We ran HSE06, on the structure from r²SCAN+U, of the electrons alone, at long wavelengths on Li3V5O10 [P-1] and found that its double refraction is 0.290 and its refraction index is 2.136.
When stannite CdCu2SiTe4 is calculated with r²SCANh, of the electrons alone, at long wavelengths, the double refraction is 0.072 and the refraction index is 3.054.
When beta-SnLi2O3 is calculated with r²SCANh, of the electrons alone, at long wavelengths, the double refraction is 0.108 and the refraction index is 1.817.
When TiHf7O16 [P-1] is calculated with r²SCANh, of the electrons alone, at long wavelengths, the double refraction is 0.083 and the refraction index is 2.135.
When Hg2Mg3Se5 [C2] is calculated with r²SCAN, of the electrons alone, at long wavelengths, the double refraction is 0.026 and the refraction index is 2.442.
When CdBiO2Br [I4mm] is calculated with r²SCAN, of the electrons alone, at long wavelengths, the double refraction is 0.147 and the refraction index is 2.296.
We ran r²SCANh, of the electrons alone, at long wavelengths on chalcopyrite GaLiTe2 and found that its double refraction is 0.099 and its refraction index is 2.515.
We ran r²SCANh, of the electrons alone, at long wavelengths on In2SiSe [I-42d] and found that its double refraction is 0.088 and its refraction index is 3.206.
When V2MgO5 [Cmcm] is calculated with HSE06, on the structure from r²SCAN+U, of the electrons alone, at long wavelengths, the double refraction is 0.061 and the refraction index is 1.844.
We ran r²SCAN, of the electrons alone, at long wavelengths on CaPbO3 [Pnma] and found that its double refraction is 0.045 and its refraction index is 2.328.
When MoCa3O6 [R-3] is calculated with r²SCANh, of the electrons alone, at long wavelengths, the double refraction is 0.044 and the refraction index is 1.951.
When In2Sc4O9 [P-3c1] is calculated with r²SCAN, of the electrons alone, at long wavelengths, the double refraction is 0.065 and the refraction index is 2.081.
We ran HSE06, on the structure from r²SCAN+U, of the electrons alone, at long wavelengths on MoCr3O6 [R3] and found that its double refraction is 0.042 and its refraction index is 2.412.
When Bi2MgTiO6 [R3] is calculated with r²SCANh, of the electrons alone, at long wavelengths, the double refraction is 0.094 and the refraction index is 2.326.
Experiment gives Al2Ca3Si3O12 (Ia-3d) a refractive index of 1.734 (grossular garnet, at 589 nm). We ran r²SCANh, of the electrons alone, at long wavelengths on Al2Ca3Si3O12 [Ia-3d] and found that its double refraction is 0.000 and its refraction index is 1.725.
When melilite-type Be2Er2SiO7 is calculated with r²SCANh, of the electrons alone, at long wavelengths, the double refraction is 0.035 and the refraction index is 1.813.
We ran PBE0, of the electrons alone, at long wavelengths on Na3Sr2SbO6 [Fddd] and found that its double refraction is 0.052 and its refraction index is 1.731.
We ran r²SCAN, of the electrons alone, at long wavelengths on CdCu2SiS4 [I-42m] and found that its double refraction is 0.002 and its refraction index is 2.607.
We ran HSEsol, of the electrons alone, at long wavelengths on PdCa2H4 [Pnma] and found that its double refraction is 0.068 and its refraction index is 2.445.
When InScS3 [Cmc21] is calculated with HSE06, of the electrons alone, at long wavelengths, the double refraction is 0.483 and the refraction index is 2.272.
When scheelite-type MoBaO4 is calculated with r²SCAN+U, of the electrons alone, at long wavelengths, the double refraction is 0.006 and the refraction index is 1.838.
When FeSr3Si2O8 [Pmc21] is calculated with HSE06, on the structure from r²SCAN+U, of the electrons alone, at long wavelengths, the double refraction is 0.021 and the refraction index is 1.723.
We ran HSEsol, of the electrons alone, at long wavelengths on Zn3BeTe4 [P-43m] and found that its double refraction is 0.000 and its refraction index is 2.706.
We ran r²SCAN, of the electrons alone, at long wavelengths on ZnBaGeSe4 [Ama2] and found that its double refraction is 0.251 and its refraction index is 2.346.